Calculated properties

formula  functional  remark  result
Al(CH₃)F₂(ads) → AlF₂(ads) + CH₃(ads) on W(110)  optB88-vdW//rev-vdW-DF2  this method puts whole depositions too far uphill  ΔEr (each adsorbed species calculated separately) -0.20 eV
gas-phase reaction CH3CH2CH2CH2CH3 → CH3CH2CH2 + C2H5  r²SCAN-D4//PBE0-D3(BJ)  -  enthalpy of reaction at 298 K 328.0 kJ/mol